Crystal  Symmetry  Case  Method  Remark  Result
Ge3Pb3C2  Cm, monoclinic  -  MS0  -  average DOS within approximately ±0.2 eV of the Fermi level 0.294 states/eV per atom
Sr4Te3  R-3m  at 2 GPa  r2SCAN  -  V/N 39 Å³ per atom
Ta4Mo3  R-3m, rhombohedral  -  PBEsol  -  ρ(300 K) 8 μΩ·cm
In2B3AsBi4  R3m  -  r2SCAN  -  V/N 25 Å³ per atom
ScHfZr2N  P4/mmm  -  HSE06  -  calculated band gap 0.0 eV
ZrHf2O6  Cm  -  PBEsol  doubtful: two programs disagree under PBEsol  formation enthalpy -3.4 eV/atom
Ba4SSe3  P4/mmm  -  LDA  -  VRH shear modulus G 25.41 GPa; Hill Young's modulus EH 64.26 GPa; C11 77.54 GPa; C12 44.59 GPa; C13 14.31 GPa
half-Heusler TiIrAs  F-43m  -0.5% biaxial strain in the (001) plane  HSE06  -  calculated band gap 1.6 eV
LiCu2VSe2S2  P2  -  PBEsol  -  bulk modulus B0 27 GPa
WAlO4  Cmmm, orthorhombic  under uniaxial strain of -4.5% in the [001] direction  HSE06  without LO-TO splitting  highest-frequency Γ mode without LO–TO splitting 915 cm^-1
Ag2SnGeBr6  R3, rhombohedral  -  PBEsol+D3(BJ)  doubtful  hole conductivity effective mass (directional harmonic mean) 3.087 m₀
ZrNbMoCu  F-43m, cubic  lattice parameters set to ZrNbMoIr values  r2SCAN  -  mean nearest-neighbour (NN) spacing 2.809 Å; average nearest-neighbor distance at the 8-coordinate Cu site 2.809 Å